Calculated properties

formula, symmetry, functional, result
BiCu₃La₃Sb₃, C2, r²SCAN, ρ 8.00 g/cc; energy relative to the most stable decomposition products 16 meV/atom; energy of cohesion 4.24 eV atom⁻¹
MgSn3Se4S2Cl2, P-3m1, r2SCAN+rVV10, net spin moment 0.00 μB per atom
Al₅ScN₅, P3m1, r²SCAN, "hyperbolic bandwidth 0.00 eV; chroma 21; CIELAB L* 59; CIELAB a* 11; b* color value (+ yellow, − blue) 18; minimum plasma frequency over polarization directions 0.00 eV"
GaCo₂Ge, Fm-3m, r²SCAN, net spin moment 0.36 μB per atom